How well do first-principles methods describe Tl2HgSnS4 (I-42m)?

Density. Calculations give 6.63 g/cm³ with HSE06 hybrid DFT, 6.98 g/cm³ with r2SCAN+rVV10, 6.74 g/cm³ with r2SCAN meta-GGA and 7.07 g/cm³ with HSEsol. In the lab it is 6.876 g/cm³ (tetragonal, calculated from X-ray cell).